| Crystal | Symmetry | Method | Formation energy from the elements [eV per atom] |
|---|---|---|---|
| Al$_{2}$Tl$_{4}$Mg$_{3}$ | C2/m | WC | 0.06 |